DFT results

When substitutional O on the F site (O_{F}) in Cs4HF3 [Pm-3m] (1 in 12) is calculated with PBEsol (remark: doubtful: the moment doesn't fit the electron count, so bands are partly filled on this k-mesh), the net spin magnetisation per cell is 0.563 Bohr magnetons and the largest local spin magnetic moment μ_spin is 0.527 Bohr magnetons.
We ran PBEsol on Ta substituting for Sc in thortveitite (Sc2Si2O7) [C2/m] (1 in 6) (remark: doubtful: the moment doesn't fit the electron count, so bands are partly filled on this k-mesh) and found that its net spin magnetisation per cell is 1.87 Bohr magnetons and its largest local spin magnetic moment μ_spin is 0.806 Bohr magnetons.
When substitutional N on the S site (N_{S}) (site 2 of 2) in Al2S2ClBr [Cm] (1 in 12) is calculated with r²SCAN+rVV10, the net spin magnetisation per cell is 1 Bohr magnetons and the largest local spin magnetic moment μ_spin is 0.604 Bohr magnetons.
When substitutional vanadium on the Ag site in tetragonal InAgS2 (25% V) is calculated with LDA (remark: doubtful: the moment doesn't fit the electron count, so bands are partly filled on this k-mesh), the net spin magnetisation per cell is 3.272 Bohr magnetons and the largest local spin magnetic moment μ_spin is 2.341 Bohr magnetons.
We ran r2SCAN on Ir substituting for Cu in 2H-ScCuO2 [P63/mmc] (1 in 8) and found that its net spin magnetisation per cell is 2 Bohr magnetons.
We ran r2SCAN on a neutral Pt antisite on the Fe site (Pt_{Fe}) in Ni4PtFe3 [R-3m] (32-atom cell) (remark: doubtful) and found that its net spin magnetisation per cell is 46.68 Bohr magnetons.
We ran LDA on substitutional Sb on the W site (Sb_{W}) in VMo2WTe8 [P-6m2] (1 in 4) (remark: doubtful: the moment doesn't fit the electron count, so bands are partly filled on this k-mesh) and found that its net spin magnetisation per cell is 3.118 Bohr magnetons and its largest local spin magnetic moment μ_spin is 0.765 Bohr magnetons.
We ran PBEsol+U on substitutional Mn on the Ta site (Mn_{Ta}) in TaLaBa2O6 [R-3] (1 in 4) and found that its net spin magnetisation per cell is 3.996 Bohr magnetons and its largest local spin magnetic moment μ_spin is 3.036 Bohr magnetons.
When Ta substituting for Ge in Gd2GeO5 [P21/c] (1 in 4) is calculated with N12-SX (remark: doubtful), the net spin magnetisation per cell is 55.5 Bohr magnetons and the largest local spin magnetic moment μ_spin is 6.838 Bohr magnetons.
When substitutional P on the O site (P_{O}) (site 2 of 5) in MoLi4O5 [P-1] (1 in 20) is calculated with r2SCAN, the net spin magnetisation per cell is 1 Bohr magnetons.
When Sb substituting for Te (site 3 of 4) in MgCd5S2Te4 [P3m1] (1 in 12) is calculated with PBEsol (remark: doubtful: the moment doesn't fit the electron count, so bands are partly filled on this k-mesh), the net spin magnetisation per cell is 0.522 Bohr magnetons and the largest local spin magnetic moment μ_spin is 0.113 Bohr magnetons.
We ran r2SCAN on substitutional Cr on the Si site (Cr_{Si}) in beta-Si3N4 (1 in 12) and found that its net spin magnetisation per cell is 2.001 Bohr magnetons and its largest local spin magnetic moment μ_spin is 1.894 Bohr magnetons.
We ran PBEsol on substitutional Ir on the Co site (Ir_{Co}) in CuNiCoSi [F-43m] (1 in 8) (remark: doubtful) and found that its net spin magnetisation per cell is 0.000 Bohr magnetons, its largest local spin magnetic moment μ_spin is 0.000 Bohr magnetons and its electron spin polarization in an energy window around EF is -1.54 %.
When substitutional S on the O site (S_{O}) (site 2 of 2) in RuCa3O6 [R-3] (1 in 24) is calculated with PBEsol, the net spin magnetisation per cell is 8 Bohr magnetons and the largest local spin magnetic moment μ_spin is 1.226 Bohr magnetons.
When Sb substituting for C in trigonal silver fulminate (AgNCO) [R-3] (1 in 6) is calculated with LDA (remark: doubtful: the moment doesn't fit the electron count, so bands are partly filled on this k-mesh), the net spin magnetisation per cell is 0.514 Bohr magnetons and the largest local spin magnetic moment μ_spin is 0.232 Bohr magnetons.
When a neutral Al antisite on the As site (Al_{As}) (next to 4 Al) in Al4InP2As3 [I-4m2] (30-atom cell) is calculated with r2SCAN, the net spin magnetisation per cell is 2 Bohr magnetons and the largest local spin magnetic moment μ_spin is 0.369 Bohr magnetons.
We ran PBEsol on a neutral Al vacancy in Sc3Al3WO12 [R3] (38-atom cell) and found that its net spin magnetisation per cell is 1 Bohr magnetons and its largest local spin magnetic moment μ_spin is 0.544 Bohr magnetons.
We ran optB88-vdW on neutral interstitial N (N_{i}) in VNCl4 [P-1] (36-atom cell) and found that its net spin magnetisation per cell is 3 Bohr magnetons and its largest local spin magnetic moment μ_spin is 1.699 Bohr magnetons.
When substitutional I on the S site (I_{S}) (3-fold site) in Cr2Ag2SiS6 [C2/m] (1 in 18) is calculated with r2SCAN (remark: not the ground state), the net spin magnetisation per cell is 17 Bohr magnetons and the largest local spin magnetic moment μ_spin is 2.771 Bohr magnetons.
When substitutional Re on the Mg site (Re_{Mg}) in alpha-Mg2C3 (12.5% Re) is calculated with LDA (remark: doubtful), the net spin magnetisation per cell is 0.052 Bohr magnetons and the largest local spin magnetic moment μ_spin is 0.023 Bohr magnetons.
When the neutral Al vacancy (V_{Al}) in AlGaFe2 [P4/mmm] (32-atom cell) is calculated with r2SCAN (remark: doubtful), the net spin magnetisation per cell is 30.34 Bohr magnetons.
When Rh substituting for Mg in antifluorite Mg2Ge [Fm-3m] (6.25% Rh) is calculated with HSE06 (remark: doubtful), the net spin magnetisation per cell is 0.250 Bohr magnetons and the largest local spin magnetic moment μ_spin is 0.148 Bohr magnetons.
We ran PBEsol on substitutional Mn on the Fe site (Mn_{Fe}) (site 2 of 3) in Fe3NbLi4O12 [P2] (1 in 6) (remark: not the ground state) and found that its net spin magnetisation per cell is 17 Bohr magnetons and its largest local spin magnetic moment μ_spin is 2.141 Bohr magnetons.
When a neutral Fe antisite on the Th site (Fe_{Th}) in FeThH6 [R-3m] (32-atom cell) is calculated with r2SCAN, the net spin magnetisation per cell is 3.998 Bohr magnetons and the largest local spin magnetic moment μ_spin is 3.371 Bohr magnetons.